First-principles data

Calculations on the reaction Si-C + NH3 → Si-NH2 + H-C of one molecule with one Si-C bond in amorphous silicon oxycarbide with 9% C and no H (modelled as Si42C10O64) (at one 1.97 Å bond picked as typical, with the attacked Si bonded to 3 O and 1 C, and the leaving C to 4 Si at angles of 100°, 110° and 111° to the bond) with PBE0-D3(BJ) on r2SCAN+rVV10 geometries (remark: the same calculation in r2SCAN+rVV10 missed its lab check on reaction energies; the glass is a bond-switching model; other bonds change too) yield an E(product) − E(empty glass) − E(free molecule) of 0.29 eV.